Q: What does DD-PBE0 on HSE06 geometries give for a N interstitial next to an Al dopant on a Ga site in gallium mononitride (GaN) (defect charge 0, electron spin 1/2, point symmetry ~C1)?
A: The N↑ − N↓ summed over all Al atoms is 0.01 electrons, the N↑ − N↓ summed over all Ga atoms is 0.06 electrons and the N↑ − N↓ summed over all N atoms is 0.93 electrons.

Task: estimate the ωB97M-V//ωB97X-D3(BJ) result for the appearance of O⁺ from gaseous ScO(OH) under electron impact (co-products: Sc(OH) + 2 e⁻) (remark: not checked against measurements; spin-contaminated).
Answer: thermochemical reaction threshold ΔE(0 K) 20.32 eV

Q: What does LC-ωPBE-D3(BJ)/SMD//B3LYP-D4 give for the aqueous oxidation of the Si-Ge bond of Si(OH)3-GeH3 (a cluster model of SiGe) by peracetic acid (3 further explicit waters, etchant at 1 mol/L, an alternative to the lowest path found, one-step oxidation) (remark: this method missed its lab check; ωB97M-V's barriers for Ge and SiGe are far above those from measured etch rates)?
A: The free energy of activation ΔG_act (25 °C, max. rise from reactants or any prior minimum) is 110.3 kJ mol⁻¹.

Q: What does r2SCAN meta-GGA give for the H_i-N_i defect pair in molybdenum (Mo) (No. 229) (separated by 2.09 Å, 1 host atom adjacent to both, 4 Mo around H, 4 Mo around N, 108-site supercell) (remark: not checked against measurements; the interaction reaches far, so further shells and periodic images may matter)?
A: The binding energy E_b (positive values indicate an attractive interaction) is -0.348 eV.

Q: What does ωB97M-V//ωB97X-D3(BJ) give for the gas-phase dissociative ionization e⁻ + HfH(vinyl)3 → Hf(vinyl)3 + H⁺ + 2 e⁻ (remark: not checked against measurements)?
A: The thermochemical reaction threshold ΔE(0 K) is 16.81 eV.

Task: estimate the LAK on r²SCAN geometries result for a Ga atom (bonded to 4 O at 1.79 to 1.89 Å) in amorphous multicomponent oxide with In, Ga and Zn cations in a mole ratio of 4:2:3 (defect-free quenched configuration #6) (remark: such values missed their lab check; a learned potential made the glass).
Answer: ⁷¹Ga C_Q 16.4 MHz

Task: estimate the rev-vdW-DF2 result for Ir(CH2CHCH2)(CO)3(ads) → Ir(CH2CHCH)(CO)3(ads) + H(ads) on IrAl(110) with mixed Al/Ir termination.
Answer: d_TS(C-H), breaking bond 1.52 Å, rigid-slab imaginary frequency at the first-order saddle point, given as a positive number 860 1/cm, net adsorbate charge at the transition state from Bader analysis -1.30 e and ZPE difference between transition state and initial state -0.19 eV

Q: What does HSE06-D3(BJ)//r²SCAN+rVV10 with a CCSD(T) cluster correction give for the etch step (*C)3SiH + HF(g) + H2O(g) → (*C)3SiF + H2(g) + H2O(g) (HF replacing H, with H2O as the proton's relay) on 4H-SiC(0001), with one H on each top Si atom (0.98 nm² cell) (remark: not checked against measurements; on the hexagonally stacked one of this polytype's two terraces)?
A: The co-adsorption energy of the two reactant molecules (negative if bound) is -0.57 eV, the ΔE (separated reactants → separated products) is -1.28 eV, the ΔE (separated reactants → adsorbed products) is -1.52 eV and the E_des (both gaseous products together) is 0.24 eV.

Task: estimate the ωB97M-V//ωB97X-D3(BJ) result for gaseous MoCl4(NMe3) (name: tetrachloro(trimethylamine)molybdenum) (remark: not checked against measurements).
Answer: adiabatic electron affinity 2.70 eV

Task: estimate the r2SCAN meta-GGA result for monoclinic (P21/c) Hf0.5Zr0.5O2 with La on 6.25% of the cation sites and Ta on 6.25% of the cation sites (clamped to the polar phase's (001) plane at -2% biaxial strain, in its own lowest orientation, one quasi-random Hf14Zr14La2Ta2O64 cell) (remark: not checked against measurements).
Answer: shortest lattice parameter of the pseudocubic cell 4.987 Å, intermediate pseudocubic lattice parameter 5.185 Å and long-axis lattice parameter of the pseudocubic cell 5.442 Å

Task: estimate the r2SCAN meta-GGA result for the asymmetric 52.2° grain boundary (3 -4 0)/(2 -11 10) (Σ75) in fcc Ag (remark: a lower structure may exist; may depend on the cell's size).
Answer: maximum interstitial hole radius, hole centre to nearest atom centre 2.31 Å

Task: estimate the transition-state theory on optB88-vdW//r²SCAN+rVV10 result for the reaction OH* + OctSH → C8H17S* + H2O (OctSH = 1-octanethiol) on a-Al2O3 with an OH site density of 7.2 sites/nm² (10 Pa gas pressure, 2.22 nm² cell) (remark: r2SCAN+rVV10 missed its lab check on sticking probabilities; a lower path may exist; one patch of a glass that a learned potential made; the slab has a lower form).
Answer: E_a(from adsorbed state, 250 °C) in the Arrhenius rate law 1.10 eV, decadic logarithm of the rate coefficient in s⁻¹ for reaction out of the adsorbed state at 250 °C 1.5, log10 of the reverse rate constant in s⁻¹ at 250 °C 11.9 and log10 of the probability of reaction per gas-surface collision at 250 °C -4.7